First-principles data

Q: What does HSE06 give for In5NP2Sb2 (Cm)?
A: The DOS within ~0.4 eV of EF is 0.078 states/eV per atom.

Task: estimate the HISS result for a Nb-for-Cr substitution (Nb_{Cr}) in Mn3CrV4 (P4/mmm) (1/4 substitution) (remark: doubtful: the average over energy may be far from the value at the Fermi level itself, and can even change the other way).
Answer: DOS within ~0.4 eV of EF 0.325 states/eV per atom

Task: estimate the optB88-vdW result for RuO2 (P42/mnm).
Answer: DOS within ~0.4 eV of EF 0.712 states/eV per atom

Task: estimate the r²SCAN result for a Hg-for-Al substitution (HgAl) (site 4 of 4) in Al4Ag3 (R3m) (1/16 substitution).
Answer: DOS within ~0.4 eV of EF 0.255 states/eV per atom

Q: What does r²SCAN give for AuFeSb4 (P21/c)?
A: The DOS within ~0.4 eV of EF is 0.507 states/eV per atom.

Task: estimate the LDA result for Zr3TaS8 (R-3m).
Answer: DOS within ~0.4 eV of EF 0.312 states/eV per atom

Q: What does rSCAN give for a neutral vacancy on the C sublattice (VC) in Nb2SC MAX phase (supercell size: 32 atoms)?
A: The DOS within ~0.4 eV of EF is 0.397 states/eV per atom.

Task: estimate the r²SCAN result for neutral Th on the Mg site (ThMg) in ThMg2 (Fd-3m) (supercell size: 24 atoms).
Answer: DOS within ~0.4 eV of EF 0.939 states/eV per atom

Q: What does LDA give for a neutral C vacancy (site 1 of 2) in ZrTi5C6 (C2/m) (36-atom cell)?
A: The DOS within ~0.4 eV of EF is 0.223 states/eV per atom.

Q: What does HSEsol give for a neutral vacancy on the Au sublattice (VAu) in Cu4AuGd (F-43m) (supercell size: 24 atoms)?
A: The DOS within ~0.4 eV of EF is 0.348 states/eV per atom, the degree of spin polarisation around EF is -1.52 %, the net spin magnetization integrated over the cell is 28.73 μ_B and the largest on-site spin moment is 7.097 μ_B.

Task: estimate the optPBE-vdW result for a neutral Ir vacancy (12-fold site) in MgIr2 (P63/mmc) (36-atom cell).
Answer: DOS within ~0.4 eV of EF 0.709 states/eV per atom

Q: What does HISS+SOC give for a Sn-for-Zn substitution (SnZn) in AlZn2Ca5 (Fmmm) (1/8 substitution)?
A: The DOS within ~0.4 eV of EF is 0.569 states/eV per atom.